According to harmonic transition-state theory on rev-vdW-DF2, cyclo[CH(SiH$_{3}$)CHCHCHCH]* dissociating to (Cp)* + SiH$_{3}$* on the nickel/silicon-terminated NiSi(010) surface (axes b < a < c) (remark: this method missed its lab check on barriers) has a log10 of the forward rate constant in s⁻¹ (200 °C) of 0.1, a log10 of the forward rate constant in s⁻¹ (300 °C) of 2.5, a log10 of the forward rate constant in s⁻¹ (400 °C) of 4.2 and a log10 of the reaction probability per collision from the gas (300 °C) of 0.0.
At the harmonic transition-state theory on rev-vdW-DF2 level, CH$_{3}$CH$_{2}$I* → C$_{2}$H$_{5}$* + I* on Ru(0001) precovered with 1.3 hfac nm⁻² (1.59 nm² cell, hfac: hexafluoroacetylacetonate) (remark: this method missed its lab check on clean surfaces' barriers; further bonds break past the saddle) shows a log10 of the forward rate constant in s⁻¹ (200 °C) of 11.0, a log10 of the forward rate constant in s⁻¹ (300 °C) of 11.3, a log10 of the forward rate constant in s⁻¹ (400 °C) of 11.5 and a log10 of the backward rate constant in s⁻¹ (300 °C, per site at unit coverages) of -1.6.
At the harmonic transition-state theory on rev-vdW-DF2 level, the reaction Cu(CH3C(O)CHC(CH2)O)(acac)* → Cu(acac)* + CH3C(O)CHC(CH2)O* on Al/Cu-terminated η2-CuAl(001) (axes b < c < a) (acac: acetylacetonate) (remark: this method missed its lab check on barriers) shows a log10 of the forward rate constant in s⁻¹ (200 °C) of -0.1, a log10 of the forward rate constant in s⁻¹ (300 °C) of 2.3, a log10 of the forward rate constant in s⁻¹ (400 °C) of 3.9 and a log10 of the backward rate constant in s⁻¹ (300 °C, per site at unit coverages) of -3.4.
At the harmonic transition-state theory on r2SCAN+rVV10//rev-vdW-DF2 level, the reaction Al(Me-amd)I* → Al(Me-amd)* + I* on Al-terminated Ni2Al3(10-11) (Me-amd: N,N'-dimethylacetamidinate) (remark: the same calculation in rev-vdW-DF2 missed its lab check on barriers) shows a log10 of the forward rate constant in s⁻¹ (200 °C) of 7.2, a log10 of the forward rate constant in s⁻¹ (300 °C) of 8.1, a log10 of the forward rate constant in s⁻¹ (400 °C) of 8.8 and a log10 of the backward rate constant in s⁻¹ (300 °C, per site at unit coverages) of 8.2.
At the harmonic transition-state theory on r2SCAN+rVV10//rev-vdW-DF2 level, Mo(C$_{6}$H$_{6}$)$_{2}$* → Mo(C$_{6}$H$_{6}$)* + C$_{6}$H$_{6}$* on NH/Mo(321) (NH precoverage = 10.8 nm⁻²) (1.67 nm² cell) (remark: the same calculation in rev-vdW-DF2 missed its lab check on clean surfaces' barriers; an adsorbed state may be short-lived; it may split as it lands; a lower path may have been missed; may be too fast, as any rise to the separated fragments isn't counted) shows a log10 of the forward rate constant in s⁻¹ (200 °C) of 0.4, a log10 of the forward rate constant in s⁻¹ (300 °C) of 2.4 and a log10 of the forward rate constant in s⁻¹ (400 °C) of 3.8.
According to harmonic transition-state theory on rev-vdW-DF2, C–O bond scission in CO* to give C* + O* on the Ir(111) surface precovered with 7.8 CO/nm² (1.03 nm² cell) (remark: this method missed its lab check on clean surfaces' barriers; the layer rearranges into a higher form than its reference, and a lower one may exist) has a log10 of the forward rate constant in s⁻¹ (200 °C) of -22.2, a log10 of the forward rate constant in s⁻¹ (300 °C) of -16.2, a log10 of the forward rate constant in s⁻¹ (400 °C) of -11.9, a log10 of the backward rate constant in s⁻¹ (300 °C, per site at unit coverages) of -3.2 and a log10 of the reaction probability per collision from the gas (300 °C, if the layer doesn't block it) of -18.4.
At the harmonic transition-state theory on optB88-vdW//rev-vdW-DF2 level, the elementary step SiH$_{2}$I$_{2}$* → SiHI$_{2}$* + H* on the Co/Si-terminated CoSi(100) surface precovered by 2.6 acac nm⁻² (1.56 nm² cell, acac: acetylacetonate) (remark: the same calculation in rev-vdW-DF2 missed its lab check on clean surfaces' barriers; it may split as it lands) shows a log10 of the forward rate constant in s⁻¹ (200 °C) of 11.4, a log10 of the forward rate constant in s⁻¹ (300 °C) of 11.7 and a log10 of the forward rate constant in s⁻¹ (400 °C) of 12.0.
According to harmonic transition-state theory on r2SCAN+rVV10//rev-vdW-DF2, the reaction NiCp(NO)* → Ni(Cp)* + NO* on Ni-terminated δ-Ni2Si(100) (axes b < a < c) precovered with 2.9 N(CH3)2 per nm² (1.05 nm² cell) (remark: the same calculation in rev-vdW-DF2 missed its lab check on clean surfaces' barriers; the layer rearranges into a higher form than its reference, and a lower one may exist; an adsorbate's ring lies on the surface, and has nearly left its metal; the barrier may be too high, as the path starts above the reactants' lowest state; may be too fast, as any rise to the separated fragments isn't counted) has a log10 of the forward rate constant in s⁻¹ (200 °C) of 7.7, a log10 of the forward rate constant in s⁻¹ (300 °C) of 8.6 and a log10 of the forward rate constant in s⁻¹ (400 °C) of 9.2.
At the harmonic transition-state theory on r2SCAN+rVV10//rev-vdW-DF2 level, the reaction Ti(N(CH3)2)3(Cp)* → Ti(CH3NCH2)(N(CH3)2)2(Cp)* + H* on Si-terminated C54-TiSi2(111) precovered with 3.3 N(CH3)2 per nm² (1.82 nm² cell) (remark: the same calculation in rev-vdW-DF2 missed its lab check on clean surfaces' barriers; the surface itself rearranges; may be too fast, as any rise to the separated fragments isn't counted) shows a log10 of the forward rate constant in s⁻¹ (200 °C) of -3.1, a log10 of the forward rate constant in s⁻¹ (300 °C) of -0.4, a log10 of the forward rate constant in s⁻¹ (400 °C) of 1.5 and a log10 of the reaction probability per collision from the gas (300 °C, if the layer doesn't block it) of -12.7.
According to harmonic transition-state theory on optB88-vdW//rev-vdW-DF2, AlH(CH$_{3}$)$_{2}$* → AlH(CH$_{3}$)* + CH$_{3}$* over NiAl(110) terminated by Al and Ni, acac precoverage 2.4 nm⁻² (1.64 nm² cell, acac: acetylacetonate) (remark: the same calculation in rev-vdW-DF2 missed its lab check on clean surfaces' barriers; an adsorbed state may be short-lived) has a log10 of the forward rate constant in s⁻¹ (200 °C) of 7.7, a log10 of the forward rate constant in s⁻¹ (300 °C) of 8.5 and a log10 of the forward rate constant in s⁻¹ (400 °C) of 9.0.
According to harmonic transition-state theory on RPBE//rev-vdW-DF2, the reaction Ti(CH3)2(Cp)* → Ti(CH3)2* + (Cp)* on Si/Ti-terminated Ti5Si3(0001) (remark: the program warned about an electronic state; the saddle has no imaginary mode on a rigid slab; the barrier may be far too high, as the path may not begin at the reactant's lowest pose; an earlier saddle may be higher) has a log10 of the forward rate constant in s⁻¹ (200 °C) of 5.4, a log10 of the forward rate constant in s⁻¹ (300 °C) of 6.7, a log10 of the forward rate constant in s⁻¹ (400 °C) of 7.7 and a log10 of the backward rate constant in s⁻¹ (300 °C, per site at unit coverages) of 5.0.
According to harmonic transition-state theory on r2SCAN+rVV10//rev-vdW-DF2, the reaction Hf(NH2)CpCl* + H* → Hf(NH2)(Cp)* + HCl* on Hf/N-terminated HfN(100) (remark: the same calculation in rev-vdW-DF2 missed its lab check on barriers; freeing the products takes more than this barrier; probably too high; only an estimate, as no saddle converged; a reactant or product has no intact minimum) has a log10 of the forward rate constant in s⁻¹ (200 °C, per site at unit coverages) of -19.1, a log10 of the forward rate constant in s⁻¹ (300 °C, per site at unit coverages) of -13.3 and a log10 of the forward rate constant in s⁻¹ (400 °C, per site at unit coverages) of -9.1.
According to harmonic transition-state theory on r2SCAN+rVV10//rev-vdW-DF2, the Langmuir–Hinshelwood step cyclo[CH$_{2}$CH$_{2}$CHCHCH$_{2}$CHCHCH](a) + O(a) → cyclo[CCHCH$_{2}$CH$_{2}$CHCHCH$_{2}$CH](a) + OH(a) over Pt(111) (remark: the same calculation in rev-vdW-DF2 missed its lab check on barriers) has a log10 of the forward rate constant in s⁻¹ (200 °C, per site at unit coverages) of -3.3, a log10 of the forward rate constant in s⁻¹ (300 °C, per site at unit coverages) of -0.4, a log10 of the forward rate constant in s⁻¹ (400 °C, per site at unit coverages) of 1.6 and a log10 of the backward rate constant in s⁻¹ (300 °C, per site at unit coverages) of -0.3.
At the harmonic transition-state theory on optB88-vdW//rev-vdW-DF2 level, the reaction AlH(CH3)2* → AlH(CH3)* + CH3* on Al-terminated θ-CuAl2(001) precovered with 6.8 I per nm² (1.46 nm² cell) (remark: the same calculation in rev-vdW-DF2 missed its lab check on clean surfaces' barriers; the surface itself rearranges; an adsorbed state may be short-lived) shows a log10 of the forward rate constant in s⁻¹ (200 °C) of 1.5, a log10 of the forward rate constant in s⁻¹ (300 °C) of 3.3 and a log10 of the forward rate constant in s⁻¹ (400 °C) of 4.6.
At the harmonic transition-state theory on optB88-vdW//rev-vdW-DF2 level, dissociation of adsorbed SiI$_{3}$OCH$_{3}$ into SiI$_{2}$OCH$_{3}$* and I* on Si-terminated NbSi$_{2}$(10$\bar{1}$2) (remark: the same calculation in rev-vdW-DF2 missed its lab check on barriers; further bonds break past the saddle) shows a log10 of the forward rate constant in s⁻¹ (200 °C) of 12.2, a log10 of the forward rate constant in s⁻¹ (300 °C) of 12.3, a log10 of the forward rate constant in s⁻¹ (400 °C) of 12.5, a log10 of the backward rate constant in s⁻¹ (300 °C, per site at unit coverages) of -1.6 and a log10 of the reaction probability per collision from the gas (300 °C) of 0.0.
At the harmonic transition-state theory on r2SCAN+rVV10//rev-vdW-DF2 level, the reaction NiCp(NO)* → Ni(NO)* + (Cp)* on Ni(111) (remark: the same calculation in rev-vdW-DF2 missed its lab check on barriers; only an estimate, as no saddle converged) shows a log10 of the forward rate constant in s⁻¹ (200 °C) of 5.0, a log10 of the forward rate constant in s⁻¹ (300 °C) of 6.3, a log10 of the forward rate constant in s⁻¹ (400 °C) of 7.1 and a log10 of the reaction probability per collision from the gas (300 °C) of 0.0.